First-principles data

Crystal	Space group	System	Theory	Remark	ΔHf [eV atom⁻¹]
AlBP2	Cmm2	-	r2SCAN+rVV10	doubtful: it includes the strain energy of another functional's geometry	0.1
tetragonal LiLaW₂O₈	I-4	-	r2SCAN meta-GGA	doubtful: it includes the strain energy of another functional's geometry	-2.7
Re2S2SeTe	-	sheet	r2SCAN meta-GGA	doubtful: it includes the strain energy of another functional's geometry	-0.2
BaMgAsCl	P4/nmm	-	DFT (PBEsol)	-	-1.3